With r2SCAN, we obtain for Ga substituting for Ge (site 1 of 3) in Pt2Ni12Ge7 [P-6] (1 in 14) a density of states within about 0.4 eV of the Fermi level of 0.498 states/eV per atom.

With r2SCAN, we obtain for PtTa8 (001) [Fmmm] (20.5 Å film) a density of states within about 0.2 eV of the Fermi level of 0.905 states/eV per atom.

With r2SCAN, we obtain for LaSr2Te3 (10-10) [P-3m1] (11.9 Å film) a computed band gap of 0.00 eV.

With r2SCAN, we obtain for BaSr2Te3 [C2/c] a formation energy of -2.06 eV/atom.